Q: What does HSE06@PBE give for a freestanding sheet of rhombohedral bismuth telluride (2-layer)?
A: The calculated minimum direct band gap is 0.986 eV.
When bulk Bi2Te3 (R-3m) is measured, the smallest direct gap is 0.18 eV.